Computed values

With harmonic transition-state theory on rev-vdW-DF2, we obtain for the reaction Rh(acac)(cod)* + O* → Rh(cyclo[CCH2CH2CHCHCH2CH2CH])(acac)* + OH* on Rh(211) (acac: acetylacetonate, cod: 1,5-cyclooctadiene) (remark: this method missed its lab check on barriers) a log10 of the forward rate constant in s⁻¹ (200 °C, per site at unit coverages) of 1.2, a log10 of the forward rate constant in s⁻¹ (300 °C, per site at unit coverages) of 3.4 and a log10 of the forward rate constant in s⁻¹ (400 °C, per site at unit coverages) of 5.0.
With harmonic transition-state theory on r2SCAN+rVV10//rev-vdW-DF2, we obtain for the elementary step Ir(CH2CHCH2)3* → Ir(CH2CHCH2)2* + CH2CHCH2* over Ir(211) in the presence of 7.7 preadsorbed CO species per nm² (1.82 nm² surface supercell) (remark: the same calculation in rev-vdW-DF2 missed its lab check on clean surfaces' barriers; may be too fast, as any rise to the separated fragments isn't counted) a log10 of the forward rate constant in s⁻¹ (200 °C) of 9.4, a log10 of the forward rate constant in s⁻¹ (300 °C) of 10.0 and a log10 of the forward rate constant in s⁻¹ (400 °C) of 10.3.